Simulation summary

HSE06 on r²SCAN geometries gives an H atom (of a hydroxyl; nearest O at 0.993 and 1.65 Å; its O has Ga at 1.88 Å (which has 4 O), In at 2.36 Å (5 O)) at an O vacancy holding two H (charge +2; as one H on metal and a hydroxyl; the missing O was bonded to 3 In and 1 Ga; nearest metals Ga at 1.7 Å, In at 2.3 Å, In at 2.6 Å, In at 2.9 Å and In at 3.3 Å) in non-crystalline In–Ga–Zn oxide with [In]:[Ga]:[Zn] = 3:1:1 (remark: such values missed their lab check, which had only other elements; a learned potential made the glass) a quadrupole coupling C_Q of ²H of 0.205 MHz and a field-gradient asymmetry η of 0.11. scalar-relativistic PBE0 predicts that an isolated system of one neutral palladium atom and one neutral tin atom (collision treated classically, repulsive wall only, lowest state found, as a function of relative translational energy) (remark: not checked against measurements) has a momentum-transfer cross section (at 100 eV) of 5.32 Å², a momentum-transfer cross section (at 300 eV) of 3.47 Å², a momentum-transfer cross section (at 1000 eV) of 1.94 Å² and a momentum-transfer cross section (at 3000 eV) of 1.06 Å². r²SCAN+rVV10//rev-vdW-DF2 gives the reaction Ti(N(CH3)2)2N* + H* → Ti(N(CH3)2)N* + HN(CH3)2* on N/Ti-terminated TiN(100) (remark: the same calculation in rev-vdW-DF2 missed its lab check; the saddle is only one stage's, and another may be higher; DFT didn't follow the whole path) an activation barrier from the separately adsorbed reactants of 1.77 eV. optB88-vdW//rev-vdW-DF2 predicts that CH2NCH2* dissociation to CH2NCH* + H* at the (111) surface of iridium (remark: the same calculation in rev-vdW-DF2 missed its lab check) has an activation barrier from the adsorbed reactant of 0.52 eV. rev-vdW-DF2 gives RuOCp adsorbed on Ru(10-15) a shortest bond from adsorbate Ru to surface Ru of 2.49 Å, a shortest bond from adsorbate C to surface Ru of 2.25 Å, a shortest bond from adsorbate O to surface Ru of 1.98 Å, a Ru-C bond length within the adsorbate of 2.16 Å, a longest C-C bond length within the adsorbate of 1.47 Å and a Ru-O bond length within the adsorbate of 1.90 Å. scalar-relativistic LDA gives an isolated system of one neutral tellurium atom and one neutral lead atom (spin-polarized (unrestricted), lowest state found) (remark: unlike r2SCAN's) a net number of unpaired spins (0.6 Å apart) of 0.00, a net number of unpaired spins (0.7 Å apart) of 0.00 and a net number of unpaired spins (0.8 Å apart) of 2. rev-vdW-DF2//r²SCAN+rVV10 gives the reaction Ti* + 4 F* + 4 SiCl4(g) → Ti vacancy + TiCl4(g) + 4 SiFCl3(g) at a top Ti atom (originally bonded to 4 O and 2 F) on fluorinated anatase TiO2(101), with 10.3 F per nm² (1.16 nm² cell) (remark: r2SCAN+rVV10 missed its lab check on which materials etch) an overall reaction energy per atom removed of 1.84 eV. LDA gives rutile TiO2 with 2 Ti replaced by Al and 1 oxygen vacancy in a supercell of 8 formula units (lowest-energy configuration found, (101) film under -1% biaxial strain, space group P1, ideal rutile axes, single domain, 0 K, constant strain) (remark: the same calculation in r2SCAN+rVV10 missed its lab check; r2SCAN+rVV10 missed a lab check of how strain shifts anatase's soft mode; undoped rutile TiO2 comes out much too soft) a polarization induced by 1 MV/cm (normal to the film, in the softer sense) of 5.06 μC/cm² and an energy density stored at 1 MV/cm (normal to the film, in the softer sense) of 2.53 J/cm³.